An In substitutional on Ta (In_Ta) in rocksalt TaC (No. 225) (1 out of 27) was studied in HSE03, where its DOS near EF (about ±0.4 eV) equals 0.241 states/eV per atom. A Zn substitutional on In (Zn_In) (site 1 of 3) in CoIn₆ (No. 123) (1 out of 24) was studied in r2SCAN, where its DOS near EF (about ±0.4 eV) equals 0.550 states/eV per atom. A neutral Ru-on-Fe antisite in ScRuFe2C (P4/mmm) (30-atom cell) was studied in HSEsol, where its DOS near EF (about ±0.4 eV) equals 0.343 states/eV per atom, its spin polarization near the Fermi level equals -10.52 %, its net spin magnetisation per cell equals 22.81 Bohr magnetons and its largest atomic spin magnetic moment equals 2.664 Bohr magnetons. Within HSE06, a Li substitutional on Pd (Li_Pd) in Ti₆PdAu (No. 200) (1 out of 4) is found to have a DOS near EF (about ±0.4 eV) of 0.785 states/eV per atom. Within HSE06, Sr₂CaLaIr (No. 123) is found to have a DOS near EF (about ±0.4 eV) of 0.618 states/eV per atom. A Cd substitutional on Ag (Cd_Ag) (5-fold site) in BaAg₃Sn (No. 107) (1 out of 15) was studied in HSE06 (remark: doubtful: the average over energy may be far from the value at the Fermi level itself, and can even change the other way), where its DOS near EF (about ±0.4 eV) equals 0.318 states/eV per atom. Within LAK, HfZr₅GaBi₂ (No. 38) is found to have a DOS near EF (about ±0.4 eV) of 0.385 states/eV per atom. SrCa₂YPt (No. 123) was studied in r2SCAN+D3(BJ)-ATM, where its DOS near EF (about ±0.4 eV) equals 0.777 states/eV per atom.